Calculated properties

DFT-LDA predicts that monoclinic ordered Ge₀.₄Si₀.₆ (space group #12) ((001) biaxial strain, ε = -1%) has a computed minimum direct band gap of 0.776 eV.
SevenNet-l3i5 (machine-learned potential) gives orthorhombic NbV₂W₃ (space group #65) a bulk modulus of 268 GPa.